Computed values

optB88-vdW//r2SCAN+rVV10 run on amorphous SiO2 with 4.1 OH per 100 Å² of surface, inhibitor layer of chlorotrimethylsilane (bound by SiMe3Cl + H* → SiC3H9* + HCl), 1.45 nm² cell (remark: r2SCAN+rVV10 missed its lab check on layers' densities and losses; one patch of a glass that a learned potential made; the slab has a lower form; this layer may not form) finished: full-layer coverage, until sites run out or further molecules gain over 0.5 eV less than the first = 2.8 molecules per nm²
ωB97M-V//r2SCAN+rVV10 run on amorphous Al2O3 with 7.2 OH per 100 Å² of surface, inhibitor layer of ethanethiol (bound by EtSH + OH* → C2H5S* + H2O), 1.11 nm² cell (remark: r2SCAN+rVV10 missed its lab check on layers' densities and losses; one patch of a glass that a learned potential made; the full layer is unfavourable at 200 °C and 100 Pa; the slab has a lower form) finished: full-layer coverage, until sites run out or further molecules gain over 0.5 eV less than the first = 4.5 molecules per nm²